TaSi₂ (space group P6₂22, #180), isolated [101̄0] wire in vacuum, 0.58 nm in diameter,, periodic Ta₅Si₁₀ cell of 15 atoms, competing spin-polarized solution, site moments reaching 0.04 μ_B and adding up to 0.18 μ_B per cell / DFT-r2SCAN (remark: not checked against measurements; partly reconstructed from the ideal cut; another spin state competes) / G_ball/A (300 K, transport along the wire): 0.483 ×10¹⁵ S/m²
NbAs (space group I4₁md, #109), freestanding 2.95 nm (001) film, 20 atomic layers, unlike faces with the top one Nb-terminated, with 8.3 H atoms/nm² adsorbed in an ordered layer on the top face, in a competing nonmagnetic state / DFT-r2SCAN (remark: not checked against measurements; its moments are unsure; functionals differ widely on its moments; not relaxed again in its lowest spin state; another spin state competes; the magnetic state may be spurious) / ballistic conductance per cross-sectional area (300 K, current along the less conductive in-plane <100> axis of the usual state): 0.195 ×10¹⁵ S/m² / ballistic conductance per cross-sectional area (300 K, current along the more conductive in-plane <100> axis of the usual state): 0.229 ×10¹⁵ S/m²